hybrid DFT (HSE06) predicts that monoclinic Sr6S5Se [C2/m] (+2.25% biaxial (001) strain at constant perpendicular cell length) (remark: doubtful: two programs disagree under PBEsol) has a strain energy per atom of 9.945 meV atom⁻¹.
BEEF-vdW predicts that tetragonal Al4NP2As [P-4m2] has a CBM effective mass of 0.20 m_e.
DFT-LDA gives BaPbSe2 [P4/mmm] a V/N of 31.0 Å^3/atom.
SCAN gives monoclinic GaSeBr [P21/m] a CBM effective mass of 0.36 m_e.
hybrid DFT (HSE06) gives monoclinic Lu10PN [P2/m] a N(E) within ~0.4 eV of EF of 0.862 states/eV per atom.
DFT (PBEsol) gives tetragonal SiSe2 [P41212] a N(E) within ~0.4 eV of EF of 0.210 states/eV per atom and a maximum zone-centre vibrational frequency of the computational cell of 380.3 cm-1.
DFT-LDA gives ZrAuGa [P63mc] a N(E) within ~0.2 eV of EF of 0.316 states/eV per atom.
DFT-LDA gives scheelite-type CaMoO4 [I41/a] a formation energy of -2.91 eV per atom. As measured, it has a formation enthalpy of -2.6705 eV/atom (tetragonal, 298 K).
GFN1-xTB (tight binding) predicts that tetragonal B2NP [P-4m2] (under 4 GPa pressure) has a softest optical mode frequency at q = 0 (negative if unstable) of 387.4 cm-1.
DFT (r2SCAN) predicts that Al5AsSb4 [Imm2] has a softest optical mode frequency at q = 0 (negative if unstable) of 58.89 cm-1, a directionally averaged lattice thermal conductivity κL at 300 K of 36.72 W/m·K and a lattice thermal conductivity (κxx + κyy + κzz)/3 at 300 K with one isotope per element of 37.80 W/m·K.
PBEsol+SOC gives orthorhombic VRh [Cmmm] a calculated band gap Eg of 0.00 eV.
PBEsol+D3 gives InGaTe3 [Cmc21] a calculated minimum direct energy gap of 0.506 eV.